Simulation summary

According to DFT-HSE06, a (100)-oriented surface of CaO2 (calcium peroxide) (space group No. 33) (10.5 Å film) has a CBM depth below vacuum of 1.21 eV. At the MS1 level, Al3 Co3 Nb1 Ta1 (space group No. 99) shows a calculated energy gap of 0.00 eV. According to DFT-PBEsol, a v(N)^0 center (next to 3 Ga, 1 Sc and 2 Y) in Ga2 N4 Sc1 Y1 (space group No. 10) (32-atom cell, from the pure elements) has a defect formation enthalpy ΔHf of 2.74 eV. At the r²SCAN+rVV10 level, Te (tellurium) (space group No. 221) shows a density of electronic states g(E) within roughly 0.4 eV on either side of the Fermi level of 0.562 states/eV per atom. At the BEEF-vdW level, W substituting for Mo (site 2 of 4) in VMo7 (space group P4/mmm) (1 in 28) (remark: doubtful: it includes the strain energy of another functional's geometry) shows a ΔE_sub of -0.02 eV. According to DFT-PBEsol, a Pb(In) center in Ge2 In1 La2 (space group No. 127) (1 in 6) has a ΔE_sub of 0.04 eV. According to DFT-r2SCAN, a (010)-oriented surface of ordered Mg0.5Hg0.5S (space group No. 8) (4.1 Å film) has a VBM depth below vacuum of 6.36 eV. At the rVV10 level, Mo2 S2 Se1 Te1 (space group No. 160) shows a Hill-averaged shear modulus GH of 31.36 GPa, an isotropic Young's modulus in the Voigt–Reuss–Hill (VRH) scheme of 78.51 GPa, a single-crystal elastic constant C11 of 169.2 GPa and a single-crystal elastic constant C12 of 44.35 GPa.